First-principles data

compound & case & functional & remark & result \\
\hline
α-quartz silica & K-Zr pair ($\mathrm{K_{i}}$–$\mathrm{Zr_{Si}}$), charge 0, spin 1/2, about C1 symmetry, nucleus: K with 8 O at 2.43 to 3.04 Å, part of the defect, 3.22 Å from the atom with the most spin & HSE06 & this charge is never the stable one; the isotropic part lacks core polarization & ³⁹K hyperfine tensor eigenvalue smallest in magnitude 4.23 MHz; ³⁹K hyperfine coupling, principal component of middle absolute value 4.31 MHz; principal hyperfine constant A of ³⁹K with the greatest absolute value 5.05 MHz \\
AlI* on Al/Cu-terminated θ-CuAl$_{2}$(101) & - & detailed balance with unit sticking on r²SCAN+rVV10//rev-vdW-DF2 & the same calculation in rev-vdW-DF2 missed its lab check on binding energies & base-10 logarithm of the desorption rate constant in s⁻¹ at 200 °C -9.8; base-10 logarithm of the desorption rate constant in s⁻¹ at 300 °C -5.3; base-10 logarithm of the desorption rate constant in s⁻¹ at 400 °C -2.2 \\
t-Hf$_{0.5}$Zr$_{0.5}$O$_{2}$ (101) slab in vacuum (P42/nmc, 6 cation layers) & indexed on a 3.6 × 3.6 × 5.2 Å cell, Hf and Zr in alternate planes, bare, doped with 1 Y for Hf and 1 interstitial H per 45 Å² cell, dopants in the second cation layer & r²SCAN+rVV10 & not checked against measurements; the doped film is only metastable & mean effective co-ordination number of yttrium 7.6; mean Y–ligand bond length 2.335 Å; avg. Y partial charge (Bader) 2.26 e; minimum Y–H distance 3.85 Å; average change in host bond vectors far from the dopant sites 0.03 Å \\
decomposition of surface-bound RhF$_{6}$ to surface-bound RhF$_{5}$ and F on Rh(111) with 6.0 coadsorbed NH per nm² & 1.01 nm² cell & rev-vdW-DF2 & this method missed its lab check on clean surfaces' barriers; the layer rearranges into a higher form than its reference, and a lower one may exist; any barrier to entering the layer is left out & E$_{TS}$ − E(gas-phase reactant) -4.10 eV \\
β-Si$_{3}$N$_{4}$(0001) terminated with 6.0 NH$_{2}$ and 6.0 NH groups per nm² & reaction N-H* + Mg(EtCp)2 → N-Mg(EtCp)* + EtCpH (first ligand exchange), 1.50 nm² cell & HSE06-D3(BJ)//r²SCAN+rVV10 with a ωB97M-V cluster correction & not checked against measurements; a ligand has slipped in that state & E(pre-reaction complex) − E(surface) − E(gas-phase reactant) -0.88 eV \\
(111)-oriented bixbyite In$_{2}$O$_{3}$ with a bare surface & C atom (in C3H9Si; bonded to 3 H and Si; C-Si 1.88 Å) of the adsorbed product of the step SiMe3(NMe2) → SiMe3* + NMe2*, coverage 0.56 per nm² & PBEsol ΔSCF on r²SCAN+rVV10 geometries & not checked against measurements; the product may have lower forms & shift in carbon 1s binding energy from its value for C bonded to 3 H and one Si in N,N-dimethyltrimethylsilylamine vapour -0.20 eV \\
reaction TiCp2(NH)* → TiCp(NH)* + (Cp)* on N/Ti-terminated TiN(100) & - & harmonic transition-state theory on RPBE//rev-vdW-DF2 & - & log10 of the forward rate coefficient in s⁻¹ at 200 °C 12.0; log10 of the forward rate coefficient in s⁻¹ at 300 °C 12.3; log10 of the forward rate coefficient in s⁻¹ at 400 °C 12.5; log10 of the site-normalized backward rate constant in s⁻¹ at unit coverages, 300 °C 9.7 \\
second transition state of water-phase Ga-O scission in the Ga silicate model Ga(OH)$_{2}$(H$_{2}$O)-OSi(OH)$_{3}$ by H$_{3}$PO$_{4}$ & 3 further explicit waters, etchant at 1 mol/L, a path on which the metal first binds the new group; at this point: H transfer & ωB97M-V/SMD//B3LYP-D4 & - & Ga-O Wiberg bond order (bond to the leaving group) 0.61; q$_{IAO}$(central Ga) 1.35 e; q$_{IAO}$(leaving O) -1.02 e \\
silicon-I & Si-Ge pair ($\mathrm{Si_{i}}$–$\mathrm{Ge_{Si}}$), net spin 1 μB at charge +1 and 0 μB at charge 0, in a metastable form at charge 0 & HSE06 & one charge is never the lowest (negative U); it has rearranged away from the named sites & mass-weighted lattice relaxation ΔQ between the +1 and 0 charge states 4.98 amu^½ Å; maximum atomic displacement between charge states +1 and 0 0.85 Å \\
a-GaZnO (Ga:Zn = 5:1) & O atom (bonded to 2 Ga and 1 Zn; to 3 Ga and 1 Zn without the defect; 3.19 Å from the defect) at an O vacancy holding one H (charge -1; as H on metal; the missing O was bonded to 3 Ga; nearest metals Ga at 1.9 Å, Ga at 2.0 Å, Ga at 2.5 Å, Ga at 2.9 Å and Zn at 3.0 Å) & r2SCAN & not checked against measurements; a learned potential made the glass; metals trap two of the electrons; includes a lasting rearrangement of the glass; without the cell's charged background, about 0.2 eV higher per unit of positive charge; with the core hole its sign may differ & ΔE$_{B}$(O 1s, initial state) with respect to the pristine-film O average -0.26 eV; initial-state chemical shift of the O 1s XPS binding energy from the same atom's defect-free value -0.10 eV \\
corundum (alumina) & Zr-Ge pair ($\mathrm{Zr_{Al}}$–$\mathrm{Ge_{Al}}$), charge -1, spin 1/2, about C3 symmetry, nucleus: O with 2 Al at 1.78 to 1.79 Å and 1 Zr at 2.02 Å, 2.63 Å from the atom with the most spin, mean of 3 alike & r²SCAN on HSE06 geometries & - & nuclear quadrupole coupling constant of ¹⁷O -3.52 MHz; Voronoi spin population of the atom 0.019 electrons \\
amorphous indium gallium zinc oxide with an atomic ratio of In:Ga:Zn = 2:3:1 & O atom (bonded to 1 In and 2 Ga; 2.86 Å from the defect) at interstitial H (charge -1; as H on metal; nearest metals Ga at 1.9 Å, In at 1.9 Å, Ga at 3.0 Å, Ga at 3.2 Å and Ga at 3.3 Å) & r2SCAN & not checked against measurements; a learned potential made the glass; usually not the lowest form at this charge; without the cell's charged background, about 0.2 eV higher per unit of positive charge; with the core hole its sign may differ & ΔE$_{B}$(O 1s, initial state) with respect to the pristine-film O average 0.32 eV; initial-state chemical shift of the O 1s XPS binding energy from the same atom's defect-free value 0.01 eV \\